crystal, symmetry, case, experimental value, theory, G0W0 quasiparticle band gap with an HSE06 starting point [eV], minimum spin-conserving direct band gap (HSE06+G0W0) [eV], CBM spin splitting ΔE_CBM (G₀W₀/HSE06) [eV], VBM exchange splitting ΔEex (G₀W₀/HSE06) [eV]
delafossite AgCrO2, R-3m, start: HSE06, band gap = 1.68 eV, G₀W₀@HSE06, 3.44, 3.81, 0.00, 0.00
LiMn₂FeF₈, "P1̄, #2", start: HSE06, -, G₀W₀@HSE06, 4.97, 4.99, 2.60, 2.41